DFT results

Pd4Cu4Au3 (space group Immm)
functional: r2SCAN
interband ε2 (0.5 eV): 61
interband ε2 (0.75 eV): 24
interband ε2 (1 eV): 25
interband ε2 (1.25 eV): 23
interband ε2 (1.5 eV): 21
interband ε2 (2 eV): 14

orthorhombic Ge₆NbTa₂ (space group C222, no. 21)
functional: r2SCAN
interband ε2 (3 eV): 27
interband ε2 (5 eV): 16

orthorhombic Pd₂Sc₇SeTe (space group Imm2, no. 44)
functional: r2SCAN
interband ε2 (3 eV): 8.1
interband ε2 (5 eV): 6.8

tetragonal GaSe₂Sn (space group I4/mcm, no. 140)
functional: r2SCAN+rVV10
interband ε2 (0.5 eV): 19
interband ε2 (0.75 eV): 7.2
interband ε2 (1 eV): 5.6
interband ε2 (1.25 eV): 5.3
interband ε2 (1.5 eV): 3.9
interband ε2 (2 eV): 2.6

tetragonal P₂Pd₂Rh₅Sc₃ (space group I4/mmm, no. 139)
functional: r2SCAN
interband ε2 (3 eV): 19
interband ε2 (5 eV): 7.5

tetragonal CCuLaMn (space group P4/nmm, no. 129)
functional: r2SCAN
interband ε2 (0.5 eV): 42
interband ε2 (0.75 eV): 39
interband ε2 (1 eV): 34
interband ε2 (1.25 eV): 32
interband ε2 (1.5 eV): 26
interband ε2 (2 eV): 17

tetragonal AsO₂Sc₂ (space group I4/mmm, no. 139)
functional: r2SCAN
interband ε2 (3 eV): 4.5
interband ε2 (5 eV): 5.7

tetragonal Al₈Sc (space group I4/mmm, no. 139)
functional: r2SCAN
interband ε2 (0.5 eV): 201
interband ε2 (0.75 eV): 129
interband ε2 (1 eV): 91
interband ε2 (1.25 eV): 66
interband ε2 (1.5 eV): 50
interband ε2 (2 eV): 34

monoclinic Nb₂Ti (space group C2/m, no. 12)
functional: r2SCAN
interband ε2 (3 eV): 17
interband ε2 (5 eV): 13

monoclinic Mg₂Sr₂Zn₃ (space group C2/m, no. 12)
functional: r2SCAN
interband ε2 (3 eV): 6.0
interband ε2 (5 eV): 2.7

orthorhombic AlNTa₃ (space group Cmcm, no. 63)
functional: r2SCAN
interband ε2 (3 eV): 16
interband ε2 (5 eV): 8.9

orthorhombic AlTm (space group Pbcm, no. 57)
functional: r2SCAN
interband ε2 (0.5 eV): 69
interband ε2 (0.75 eV): 48
interband ε2 (1 eV): 42
interband ε2 (1.25 eV): 32
interband ε2 (1.5 eV): 30
interband ε2 (2 eV): 20

rhombohedral Ag₃Pd₃Te₈ (space group R3̄m, no. 166)
functional: r2SCAN+rVV10
interband ε2 (0.5 eV): 70
interband ε2 (0.75 eV): 38
interband ε2 (1 eV): 30
interband ε2 (1.25 eV): 23
interband ε2 (1.5 eV): 19
interband ε2 (2 eV): 13

LaCu9Zn3 (space group C2/m)
functional: r2SCAN
interband ε2 (3 eV): 11
interband ε2 (5 eV): 6.0

tetragonal Ba₂CuSn₄Zn₃ (space group P4̄m2, no. 115)
functional: r2SCAN
interband ε2 (3 eV): 15
interband ε2 (5 eV): 6.1

SrPd3Ge (space group Imma)
functional: r2SCAN
interband ε2 (0.5 eV): 31
interband ε2 (0.75 eV): 27
interband ε2 (1 eV): 20
interband ε2 (1.25 eV): 14
interband ε2 (1.5 eV): 15
interband ε2 (2 eV): 16